compound & space group & system & functional & remark & result & experimental value \\
\hline
L12 AlCu3 & - & - & r2SCAN & - & net magnetization 0.00 μB per atom & - \\
Al4Ir2Mn(0001) & R-3m, rhombohedral & - & r2SCAN & on (0001), next to Al and Ir & r2SCAN H2(g) dissociative chemisorption barrier 0.22 eV; ETS(H2 dissociation, r²SCAN) 0.22 eV; r2SCAN dissociative adsorption energy of H2 (adjacent fragments) -0.77 eV & - \\
Ga7Pd16Y6 & Fm-3m, cubic & - & r2SCAN & - & E_f -0.88 eV/atom & - \\
titanite-type CaSi2O5 & - & - & r2SCAN+rVV10 & - & net magnetization 0.00 μB per atom & - \\
Al15WO24 & R32 & - & HSE06 & - & calculated fundamental gap including spin–orbit effects 3.25 eV & - \\
TaYSr2O6 & Fm-3m, cubic & - & r2SCANh & - & E_f -3.42 eV/atom & - \\
Rh2KAs2 & I4/mmm, tetragonal & - & r2SCAN & - & modulus of rigidity (G) 32 GPa; Young's modulus of elasticity 80 GPa & - \\
ThAl2La6SrN6 & Amm2, orthorhombic & - & r2SCAN & - & mean atomic volume 20.9 A^3/atom & - \\
Ni23W12 & Pmm2, orthorhombic & no spin & r2SCAN & - & mean atomic volume 12.3 A^3/atom & - \\
B1 TlCl & - & - & r2SCAN+rVV10 & - & mass density 6.17 g cm⁻³; energy relative to competing phases 37 meV per atom; E_coh 2.99 eV/atom & density = 6.37 g/cm³ (NaCl structure); TlCl (Pm-3m): cohesive energy = 117.5 kcal/mol (298 K) \\
Th2KO2Te2Cl & P4/nmm, tetragonal & - & the study of doping limits (r2SCAN+rVV10, against HSE06's band edges) & - & p-type doping limit above the VBM 0.78 eV & - \\
CdCa2As2 & Cmc21, orthorhombic & - & a fit to the RPA's screening (on r2SCAN's bands) & - & inverse screening length 1.20 Å⁻¹ & - \\
IrNi8Co3Sb12 & P-31m, trigonal & - & r2SCAN & - & modulus of rigidity (G) 59 GPa; Young's modulus of elasticity 154 GPa & - \\
NASICON-type Hf2Na4Si3O12 & - & - & r2SCAN & - & E_f -3.03 eV/atom & - \\
Ir5NiMg2B2 & P4/mbm, tetragonal & - & r2SCAN & - & bulk elastic modulus 243 GPa & - \\
Hf3As3Te & I-43m, cubic & - & r2SCAN & - & bulk elastic modulus 86 GPa & - \\